formula	system	functional	remark	surface segregation energy from a substitutional site in bulk WSi₂ to the TiN fracture surface (negative if favorable) [eV]
Si-site S at the commensurate tetragonal WSi₂(110)/TiN(111) heterointerface, Ti-terminated on the TiN side	one solute per 0.71 nm² of interface, lattice-matched at 4:9 surface cells with a 0.2° twist, mismatch strain of 1.2% and 0.4% taken up by TiN	DFT (r2SCAN)	not checked against measurements; an idealized interface, with no sites tried inside the TiN; the conductor would break within itself first	-4.64